Calculated properties

DFT-r2SCAN predicts that Fe1 P1 Zr1 in P4/nmm has an electronic DOS at the Fermi energy of 0.27 per eV per atom.
DFT-r2SCAN predicts that Ba2PdPt4Sn3 in P-4m2 has a 400–700 nm absorption cross section per volume of a sphere in water in the small-particle limit of 26 μm²/μm³ and a 700–1350 nm absorption cross section per volume of a sphere in water in the small-particle limit of 7.5 μm²/μm³.
r2SCAN+U predicts that Fe2V(PO4)3 in C2/c has an out-of-plane hole effective mass (⊥ ab) of 20 m_e and a hole effective mass along [010] of 41 m_e.
DFT-HSE06 gives I1 O6 Pd1 Rb1 in P312 a theoretical minimum vertical gap between the valence and conduction bands of 3.34 eV, a theoretical band gap with SOC of 3.28 eV and a theoretical direct band gap with SOC of 3.28 eV.
DFT-r2SCAN gives B2 C1 Fe2 Sc1 in I4/mmm a V_zz at the B nucleus of -1.54 ×10²¹ V/m², an electric field gradient asymmetry η at the boron nucleus of 0.00, an unsigned quadrupole coupling constant (QCC) of B of 1.51 MHz, a highest zero-field quadrupole resonance frequency of the B nuclei of 0.753 MHz, a V_zz at the C nucleus of -2.51 ×10²¹ V/m² and an electric field gradient asymmetry η at the carbon nucleus of 0.00.
DFT-r2SCAN gives Ag9 Au2 Ba3 in Immm an imaginary part of the interband dielectric function at 3 eV of 4.6 and an imaginary part of the interband dielectric function at 5 eV of 4.5.
DFT-r2SCAN gives Na3 O4 Zn2 in Pnnm an avg. Bader vol. (Na) of 8.1 Å^3, an avg. Bader vol. (Zn) of 10.7 Å^3 and an avg. Bader vol. (O) of 16.2 Å^3.
DFT-r2SCAN predicts that Ba4 Cu6 La2 O13 in Fmmm has a Pugh ratio (K/G) of 2.19, a longitudinal elastic wave velocity (v_l) of 5.21 km s⁻¹, a shear-wave speed c_s of 2.78 km s⁻¹, an average speed of sound of 3.10 km s⁻¹, a θ_D of 378 K and a minimum lattice contribution to the thermal conductivity of 1.0 W/m-K.
DFT-r2SCAN predicts that Ge3 Mg1 P1 Rh6 in P-6m2 has a ΔE_f of -0.6 eV/atom.
r2SCAN+rVV10 predicts that K3 Np1 Pb2 Se6 in C2/m has an electronic density of states N(E_F) with SO coupling of 0.31 per eV per atom.
DFT-r2SCAN predicts that Ga3 In2 Mg4 in C2/m has a 4p orbital population per Ga atom (occupied states) of 2.5 and a band center ε_4p − E_F of occupied Ga states of -3.20 eV.
DFT-r2SCAN gives CdSiN2 in Pna21 a V_zz at the Cd nucleus of 5.20 ×10²¹ V/m², an electric field gradient asymmetry η at the cadmium nucleus of 0.97, a V_zz at the Si nucleus of 0.50 ×10²¹ V/m² and an electric field gradient asymmetry η at the silicon nucleus of 0.36.
r2SCAN+rVV10 predicts that In4 P4 S1 Zn1 in R3m has an elastic modulus c11 of 121 GPa, an elastic modulus c12 of 48.7 GPa, an elastic modulus c13 of 40.7 GPa, an elastic modulus c33 of 130 GPa, an elastic modulus c44 of 28.4 GPa and an elastic modulus c14 of -10.9 GPa.
DFT-r2SCAN gives NiAu6Zn3 in P21/m a V_zz at the Ni nucleus of 1.00 ×10²¹ V/m², an electric field gradient asymmetry η at the nickel nucleus of 0.93, an unsigned quadrupole coupling constant (QCC) of Ni of 3.94 MHz and a highest zero-field quadrupole resonance frequency of the Ni nuclei of 2.23 MHz.
DFT-HSE06 gives Ba1 Co2 O8 V2 in I4₁/acd a magnitude of the largest Co magnetic moment within atomic spheres of 2.61 μB.
DFT-r2SCAN predicts that Al1 Ni2 Y2 in Immm has a hyperbolic bandwidth of 0.00 eV and an average interband ε₂ between 800 and 2500 nm of 37.
DFT-r2SCAN gives Fe1 Ni1 Pd6 in P4/mmm an unscreened Drude plasma energy of 5.68 eV, a minimum Drude plasma frequency over polarization directions of 5.60 eV, a localised surface plasmon Q factor (−ε_1/ε_2) for 633 nm light of 0.80, an opaque-surface solar absorptance α_sol of 29 %, a light transmittance τ_v of a 10 nm layer of 21 % and a hyperbolic bandwidth of 0.00 eV.
DFT-r2SCAN predicts that Se1 Si1 Y2 in C2/c has an electronic DOS at the Fermi energy of 0.14 per eV per atom.
r2SCAN+rVV10 predicts that K2AgAlAs2 in Ibam has an average partial charge on potassium by Bader partitioning of 0.74 e, an average partial charge on silver by Bader partitioning of 0.02 e, an average partial charge on aluminum by Bader partitioning of 1.99 e and an average partial charge on arsenic by Bader partitioning of -1.75 e.
r2SCAN+rVV10 gives Cs1 Ge1 Pu1 S3 in P2₁/m a magnetic moment of 0.8 μ_B/atom.
DFT-r2SCAN gives ZrNi2Si2 in P4/nmm an intensity reflection coefficient at 450 nm of 47 %, an intensity reflection coefficient at 550 nm of 49 %, an intensity reflection coefficient at 633 nm of 49 % and an intensity reflection coefficient at 650 nm of 49 %.
DFT-r2SCAN predicts that Ga4 Ge1 Pd3 Sr2 in P-4m2 has a 4s orbital population per Ge atom (occupied states) of 1.4, a band center ε_4s − E_F of occupied Ge states of -8.53 eV, a 4p orbital population per Ge atom (occupied states) of 2.9 and a band center ε_4p − E_F of occupied Ge states of -3.47 eV.
DFT-r2SCAN predicts that ordered Sr₀.₂₅Ca₀.₇₅Pd in P4/mmm (remark: metallic, and in good metals electrons carry most of the heat) has a Pugh ratio (K/G) of 2.70, a longitudinal elastic wave velocity (v_l) of 3.82 km s⁻¹, a shear-wave speed c_s of 1.90 km s⁻¹, an average speed of sound of 2.13 km s⁻¹, a θ_D of 225 K and a minimum lattice contribution to the thermal conductivity of 0.53 W/m-K.
DFT-r2SCAN gives B2 AuZn an electronic density of states N(E_F) with SO coupling of 0.23 per eV per atom.